VPd3 [Pm-3m] (+2.4% biaxial strain in the (111) plane, other dimensions held) was studied in r2SCAN+rVV10 (remark: not the ground state), where its mean density of states in a window of roughly ±0.2 eV centred on E_F equals 1.278 states/eV per atom, its mean magnitude of the group velocity on the Fermi surface equals 2.384 10⁵ m/s, its spin polarization around the Fermi energy equals 75.75 % and its highest spin magnetic moment among all atomic sites equals 1.801 μB.
Within r2SCAN meta-GGA, BaPdZn2Si [I4mm] (+4.5% shear strain between [110] and [001]) is found to have a mean density of states in a window of roughly ±0.2 eV centred on E_F of 0.427 states/eV per atom, an E_strain of 4.706 meV/atom and a tangential stress of 1.646 GPa.
Within AM05, Al5N2P2Sb [R3m] (at the lattice parameters of Ga5N2P2Sb) (remark: doubtful) is found to have a mean density of states in a window of roughly ±0.2 eV centred on E_F of 0.186 states/eV per atom.
Within HISS, SrCa2LaRh [P4/mmm] is found to have a mean density of states in a window of roughly ±0.2 eV centred on E_F of 0.704 states/eV per atom.